Crystal, Space group, System, lab value, Theory, Result
trigonal MgCdSSe, P3m1, -, -, PBE, density ρ 3.898 g/cm^3; nearest-neighbor distance averaged over all atoms 2.555 Å; lattice constant a 4.212 Å; c 6.871 Å; mean Cd-site bond distance (CN = 4) 2.624 Å
tetragonal Au-Ga compound AuGa₂, P4/mmm, -, -, PBE, density ρ 9.568 g/cm^3; nearest-neighbor distance averaged over all atoms 2.626 Å; lattice constant a 3.155 Å; c 5.865 Å; mean Au-site bond distance (CN = 12) 2.905 Å
rhombohedral tin hafnium germanide (SnHfGe₂), R3m, -, -, r2SCAN, density ρ 6.430 g/cm^3; nearest-neighbor distance averaged over all atoms 2.643 Å; lattice constant a 4.305 Å; c 21.36 Å; mean Hf-site bond distance (CN = 4) 2.636 Å
hexagonal LiInAsCl, P6̄m2, -, -, PBE, density ρ 3.356 g/cm^3; nearest-neighbor distance averaged over all atoms 2.617 Å; lattice constant a 5.034 Å; c 5.235 Å; mean As-site bond distance (CN = 2) 2.617 Å
AuAg2PdIn, R3m, -, -, r2SCAN, density ρ 11.75 g/cm^3; nearest-neighbor distance averaged over all atoms 2.815 Å; lattice constant a 3.028 Å; c 33.85 Å; mean Pd-site bond distance (CN = 12) 2.908 Å
cubic V (vanadium), Im3̄m, (110) in-plane biaxial strain of +0.5%, unstrained V (Im-3m): density = 6100 kg/m³ (at STP), PBEsol, density ρ 6.513 g/cm^3; nearest-neighbor distance averaged over all atoms 2.555 Å; d_min(V–first shell) 2.555 Å; maximum first-shell bond length around vanadium 2.575 Å; relative change in the (110) interplanar spacing -0.702 %
rhombohedral titanium tantalum nitride (TiTaN₂), R3̄m, -, -, PBE, density ρ 10.45 g/cm^3; nearest-neighbor distance averaged over all atoms 2.157 Å; lattice constant a 3.061 Å; c 15.09 Å; mean Ta-site bond distance (CN = 6) 2.193 Å
tetragonal Hf-Au compound HfAu₂, I4/mmm, -, a = 3.52 Å (MoSi2 type), PBEsol, density ρ 17.73 g/cm^3; nearest-neighbor distance averaged over all atoms 2.871 Å; lattice constant a 3.521 Å; c 8.648 Å; mean Hf-site bond distance (CN = 10) 2.880 Å
tetragonal Ca-Mn-Fe-Bi compound CaMnFeBi₂, I4̄m2, -, -, PBEsol, density ρ 8.508 g/cm^3; nearest-neighbor distance averaged over all atoms 2.799 Å; lattice constant a 3.686 Å; c 16.34 Å; mean Bi-site bond distance (CN = 4) 2.724 Å
Au4NBr, P-43m, -, -, PBEsol, density ρ 11.07 g/cm^3; nearest-neighbor distance averaged over all atoms 2.059 Å; lattice constant a 5.096 Å; d_avg (Au site to first-shell neighbours) 1.986 Å
Al, Fm-3m, -, "density = 2.7 g/cm³ (fcc), a = 4.049 Å (298 K)", PBE, density ρ 2.718 g/cm^3; nearest-neighbor distance averaged over all atoms 2.857 Å; lattice constant a 4.040 Å; mean Al-site bond distance (CN = 12) 2.857 Å
orthorhombic magnesium gold phosphide (MgAu₂P), Cmcm, -, -, PBEsol, density ρ 10.41 g/cm^3; nearest-neighbor distance averaged over all atoms 2.587 Å; lattice constant a 5.496 Å; b 7.441 Å; c 7.008 Å; mean Au-site bond distance (CN = 11) 2.947 Å